First-principles data

## t-ZrO₂ (110) slab in vacuum (P42/nmc, 8 cation layers), indexed with a = 3.6 Å, b = 3.6 Å, c = 5.2 Å, coverage of 2 H₂O per 26 Å² on each surface
PBEsol on r2SCAN+rVV10 geometries results
remark: the same calculation in r2SCAN+rVV10 missed its lab check; the bare film is only metastable
reaction energy per H₂O taken up by the bare film (negative if exothermic): -1.678 eV